intermetallic Mg$_2$Zn$_3$Al$_2$(110) (No. 12), 11.1 Å film by PBEsol+D3(BJ) (remark: doubtful: it includes the strain energy of another functional's geometry) => surface energy γ 1.4 J/m^2
Mo$_{10}$Si$_5$P (No. 5), neutral silicon vacancy defect (next to 8 Mo and 2 P), 32-atom cell, from the pure elements by LDA (remark: doubtful: it includes the strain energy of another functional's geometry) => E$_f$ 1.8 eV
B11 TiAu (No. 129), lead on the gold site, 1 in 16 by r2SCAN (remark: doubtful: the average over energy may be far from the value at the Fermi level itself, and can even change the other way) => density of electronic states g(E) within roughly 0.4 eV on either side of the Fermi level 0.530 states/eV per atom
SrScSb (strontium scandium antimonide) (No. 129), (100) facet, 4.5 Å film by HSE06 => calculated E$_{gap}$ 0.3 eV
In$_6$GaAs$_2$Sb$_5$ (No. 160), aluminum on the indium site (site 4 of 6), 4.17% Al by PBEsol => calculated energy gap between occupied and unoccupied states 0.000 eV
NiO$_2$F (No. 20), neutral oxygen interstitial, 32-atom cell, from the pure elements by optPBE-vdW (remark: doubtful: it includes the strain energy of another functional's geometry) => E$_f$ 2.6 eV
InGa$_3$SbAs$_3$ (No. 25) by LDA => calculated E$_{gap}$ 0.0 eV
Ti$_2$VCN$_2$ (No. 139) by PBEsol+DMFT => largest long-lived d-shell local moment in the paramagnetic state 0.320 μ_B, largest instantaneous d-shell magnetic moment 1.791 μ_B